Q: What does DFT-r2SCAN give for monoclinic Ba2 H2 O4 Sr1 Zr1 in P2$_{1}$/c?
A: The mean atomic volume is 16 Å³ per atom.

Task: estimate the DFT (LDA) result for orthorhombic B6 Er1 Ho1 Os1 in Pbam.
Answer: mean atomic volume 10 Å³ per atom